## Mg2Cd3Te5 (space group R3m)
SevenNet-0 (machine-learned potential) results
volume: 35.6 Å³/atom

## Hg2SSe (space group P3m1)
Stillinger-Weber (force field) results
volume: 26.6 Å³/atom

## IrPtSi2 (space group Pmn21)
PET-OMat-S (machine-learned potential) results
volume: 14.9 Å³/atom

## CoNiAl2 (space group P21)
DFT (PBE) results
volume: 12.3 Å³/atom

## ZrS2 (space group Pnma)
DFT (r2SCAN) results
volume: 18.1 Å³/atom

## Ge3SnSi2N8 (space group P1)
DFT-LDA results
volume: 11.2 Å³/atom

## In2AlGaP3As (space group Amm2)
MACE-MPA-0 (machine-learned potential) results
volume: 24.3 Å³/atom

## Sr2ZrSnO6 (space group P4/mbm)
DFT (PBE) results
volume: 13.9 Å³/atom